SiO$_2$(101) (α-cristobalite, 4.9 single silanols/nm²), band of the antisymmetric Si-O stretch of O bonded to two Si (one mode per cell) at the reacting site before the step O-SiH3* + H2O → O-SiH2(OH)* + H2 (earlier: SiH3(NiPr2) binds at O-H and loses NiPr2 as HNiPr2), 1.6 nm² supercell by DFT-PBEsol (remark: not checked against measurements; rough, from few k-points) => infrared intensity per cell, sum of the two in-plane polarizations 93 km/mol